## Rh6Ta7(10-11) slab in R-3m, film thickness 8.8 Å
hybrid DFT (HSE06) results
calculated band gap: 0.00 eV

## Al3Ru2 in I4/mmm
optB88-vdW results
calculated band gap: 0.00 eV

## BaPt2GeBi in P21/m
HSE12 results
calculated band gap: 0.00 eV

## F6GaNi(10-10) slab in R-3, film thickness 5.6 Å
hybrid DFT (HSE06) results
calculated band gap: 3.22 eV